Computed values

crystal & symmetry & system & method & remark & result \\
\hline
VPd$_3$ & Pm$\bar{3}$m, #221 & Mo dopant on a vanadium site (Mo$_{\mathrm{V}}$), with 25% molybdenum & WC & doubtful: the average over energy may be far from the value at the Fermi level itself, and can even change the other way & mean density of states in a window of roughly ±0.4 eV centred on E$_F$ 0.987 states/eV per atom; spin polarisation in the vicinity of the Fermi level 71.98 % \\
Mo5RuAl2 & P-4m2 & - & hybrid DFT (HSE06) & - & mean density of states in a window of roughly ±0.4 eV centred on E$_F$ 0.439 states/eV per atom \\
Hf$_5$Zn$_3$ & P4/mmm, #123 & neutral Zn vacancy (VZn) (8-fold site), supercell of 32 atoms & MS-B86bl & - & mean density of states in a window of roughly ±0.4 eV centred on E$_F$ 0.667 states/eV per atom \\
D022 VPt$_3$ & I4/mmm, #139 & Hf dopant on a vanadium site (Hf$_{\mathrm{V}}$), 1 out of 9 & DFT (PBEsol) & - & mean density of states in a window of roughly ±0.4 eV centred on E$_F$ 0.924 states/eV per atom; spin polarisation in the vicinity of the Fermi level 11.80 %; total spin magnetic moment of the cell 2.614 μ_B; maximum site-projected spin moment 0.454 μ_B \\
Sc2MoAl3 & R-3m & Nb substituting for Sc, 1 in 16 & HSEsol & - & mean density of states in a window of roughly ±0.4 eV centred on E$_F$ 0.513 states/eV per atom \\
Cr$_2$Co & I4/mmm, #139 & neutral Cr vacancy (VCr), supercell of 27 atoms & DFT (PBEsol) & - & mean density of states in a window of roughly ±0.4 eV centred on E$_F$ 1.081 states/eV per atom \\
CoAlGe & P4/nmm, #129 & Si dopant on a Ge site (SiGe), 1 out of 8 & hybrid DFT (HSE06) & - & mean density of states in a window of roughly ±0.4 eV centred on E$_F$ 0.255 states/eV per atom; spin polarisation in the vicinity of the Fermi level 6.41 %; total spin magnetic moment of the cell 5.503 μ_B; maximum site-projected spin moment 0.896 μ_B \\
SnSi$_5$ & P3m1, #156 & Ge dopant on a Si site (GeSi) (site 5 of 10), 1 out of 30 & DFT (r2SCAN) & - & mean density of states in a window of roughly ±0.4 eV centred on E$_F$ 0.082 states/eV per atom \\
Nb$_{14}$VSn & P4/mmm, #123 & Zr dopant on a Nb site (Zr$_{\mathrm{Nb}}$) (site 3 of 5), 1 out of 28 & hybrid DFT (HSE06) & - & mean density of states in a window of roughly ±0.4 eV centred on E$_F$ 0.917 states/eV per atom \\
Ta2N & P-31m & Na substituting for Ta, 1 in 18 & rev-vdW-DF2 & - & mean density of states in a window of roughly ±0.4 eV centred on E$_F$ 0.322 states/eV per atom \\
Pd$_6$Ga$_8$Al & R$\bar{3}$, #148 & - & MGGAC & - & mean density of states in a window of roughly ±0.4 eV centred on E$_F$ 0.241 states/eV per atom \\
V$_6$Te$_3$Se & Amm2, #38 & - & vdW-DF3-opt2 & - & mean density of states in a window of roughly ±0.4 eV centred on E$_F$ 0.750 states/eV per atom \\